Crystal, System, Functional, Remark, Initial-state O 1s binding-energy shift (relative to its element's mean in the defect-free film) [eV], Initial-state O 1s binding-energy shift (relative to the same atom without the defect) [eV]
non-crystalline InGaZnO4, "O atom (neighbours Ga at 1.87 Å (which has 4 O), Ga at 1.87 Å (4 O), In at 2.11 Å (5 O); 2.53 Å from the defect) at an O vacancy holding one H (charge +1; as H on metal; the missing O was bonded to 3 In and 1 Ga; nearest metals In at 2.1 Å, In at 2.2 Å, Ga at 2.3 Å, In at 2.3 Å and Ga at 3.3 Å)", DFT-r2SCAN, "not checked against measurements; a learned potential made the glass; without the cell's charged background, about 0.2 eV higher per unit of positive charge; with the core hole its sign may differ", 0.85, 0.41